Calculated properties

SevenNet-l3i5 (machine-learned potential) gives trigonal Ga6As2PSb3 (P31m) a G_VRH of 23.85 GPa, a Hill Young's modulus EH of 61.42 GPa, a C11 of 80.01 GPa, a C12 of 32.73 GPa, a C13 of 29.26 GPa and a C33 of 91.63 GPa.
MACE-MPA-0 (machine-learned potential) predicts that trigonal Nb3VC2 (P3m1) (remark: doubtful: the cell is unstable against strain in DFT) has a G_VRH of 87.03 GPa, a Hill Young's modulus EH of 232.9 GPa, a C11 of 405.2 GPa, a C12 of 166.6 GPa, a C13 of 151.4 GPa and a C33 of 409.5 GPa.
SevenNet-0 (machine-learned potential) gives Zr6CoZn (Pm-3) a G_VRH of 16.01 GPa, a Hill Young's modulus EH of 45.26 GPa, a C11 of 112.9 GPa, a C12 of 73.80 GPa and a C44 of 14.00 GPa.
MACE-MPA-0 (machine-learned potential) gives orthorhombic FePt3Co2 (Pmmm) a G_VRH of 102.4 GPa and a Hill Young's modulus EH of 266.7 GPa.
PBE+D3(BJ) gives trigonal ZrSSe (P3m1) a G_VRH of 26.73 GPa, a Hill Young's modulus EH of 64.94 GPa, a C11 of 123.6 GPa, a C12 of 25.17 GPa and a C13 of 9.43 GPa.
SevenNet-l3i5 (machine-learned potential) gives Pd3Ag3Sn2 (Pmm2) a G_VRH of 24.13 GPa, a Hill Young's modulus EH of 67.61 GPa, a Poisson's ratio (Voigt–Reuss–Hill average) of 0.401, a longitudinal wave velocity of the polycrystalline aggregate of 3.760 km s⁻¹, a transverse sound velocity vt of the polycrystalline aggregate of 1.528 km s⁻¹ and a Debye temperature (elastic) of 197.7 K.
MACE-MPA-0 (machine-learned potential) gives orthorhombic ordered CsCl0.75Br0.25 (Pmmm) a G_VRH of 6.74 GPa, a Hill Young's modulus EH of 17.55 GPa, a Poisson's ratio (Voigt–Reuss–Hill average) of 0.302, a longitudinal wave velocity of the polycrystalline aggregate of 2.473 km s⁻¹, a transverse sound velocity vt of the polycrystalline aggregate of 1.317 km s⁻¹ and a Debye temperature (elastic) of 129.9 K.
MACE-MPA-0 (machine-learned potential) predicts that rhombohedral Zn2SnGeO6 (R3) has a G_VRH of 40.51 GPa, a Hill Young's modulus EH of 111.4 GPa, a C11 of 282.5 GPa, a C12 of 135.5 GPa, a C13 of 78.38 GPa and a C33 of 214.8 GPa.